First-principles data

bixbyite indium oxide, In vacancy adjacent to an interstitial H atom (V_In–H_i), charge -1, spin 1/2, on the In site with 6 O at a mean 2.19 Å, about C1 symmetry, nucleus: In with 6 O at 2.06 to 2.29 Å, 2.29 Å from the atom with the most spin / r2SCAN on HSE06 geometries (remark: this charge is never the stable one; the sign means little, as η is near 1) / quadrupole coupling eQVzz/h of ¹¹⁵In 181 MHz
monoclinic InGaZnO4 (IGZO) in P2/m, no. 10, Cr-for-Ga substitution (CrGa), Ga and Zn ordered in rows, charge +2, spin 1/2, about Cs symmetry, nucleus: In with 6 O at 2.13 to 2.27 Å, 3.61 Å from the atom with the most spin, mean of 2 alike / DFT-HSE06 (remark: the sign means little, as η is near 1) / quadrupole coupling eQVzz/h of ¹¹⁵In 159 MHz / field-gradient asymmetry η 0.96